Simulation summary

[r2SCAN-D4/SMD//B3LYP-D4] the aqueous cleavage of the Si-O bond of Si(OH)3-OB(OH)2 (a cluster model of borosilicate glass) by H2PO4⁻, 3 further explicit waters, etchant at 1 mol/L, associative path (remark: this method missed its lab check; the change with temperature is unreliable): log10 of the Eyring rate per bond in s⁻¹ (80 °C, 1 mol/L of etchant) = 4.9, log10 of the Eyring rate per bond in s⁻¹ (160 °C, 1 mol/L of etchant) = 4.4
[DD-r2SCAN] Si, Te–Sb complex (Te(Si)–Sb(Si)), in its lowest form at each charge: lowest principal value of the elastic dipole (positive if it expands the crystal) (charge 0) = 12.3 eV, middle principal value of the elastic dipole (positive if it expands the crystal) (charge 0) = 12.3 eV, highest principal value of the elastic dipole (positive if it expands the crystal) (charge 0) = 16.8 eV
[HSE06 (partly with r2SCAN force constants) + T-matrix and Boltzmann transport] MgO, Hf substitutional on Mg, charge +1, 1 unpaired electron, no free-carrier scattering, 1e20 defects/cm³, 300 K, relaxation-time approximation (remark: the same calculation in r2SCAN missed its lab check on dopants that give free carriers; the defect's scattering is probably a little low; leaves out scattering by the defect's spin or reorientation): phonon frequency (below which 50% of the heat is carried) = 6.8 THz, phonon mean free path (below which 50% of the heat is carried) = 17 nm
[DFT-HSE06] N vacancy with added H near the Si3N4/Si(001) interface, 3.7 Å into the amorphous Si3N4 from interface 1 (remark: one site in one model; the passivant doesn't stay bonded at the defect; its depth differs with its charge; this method missed its lab check): isotropic Si-29 hyperfine coupling of the atom with the most spin (charge state +1) = -386.8 MHz
[DFT-r2SCAN] Ni3Si (Pm-3m), Sc substitutional on Ni (remark: not checked against measurements): solution energy (against bulk Sc and bulk Ni) = 0.50 eV
[RPBE//rev-vdW-DF2] *H2O2 → *OOH + *H on C6H6*-precovered Mo(110), 1.7 C6H6* nm⁻², 1.75 nm² cell (remark: only an estimate, as no saddle converged; a reactant or product has no intact minimum): energy of the transition state relative to the gas-phase reactant = 0.14 eV
[DFT-HSE06] alpha-CaF2, F–F complex (F(i)–F(i)), in its lowest form at each charge (remark: not checked against measurements): relaxation volume (charge 0) = 16.9 Å³
[DFT-HSE06] ZrSiO4 (I41/amd), La on Zr's site: distance from the La atom to its nearest neighbour, O (charge +1) = 2.28 Å, displacement of the La atom from the lattice site (charge +1) = 0.02 Å, distance from the La atom to its nearest neighbour, O (charge -1) = 2.31 Å, displacement of the La atom from the lattice site (charge -1) = 0.00 Å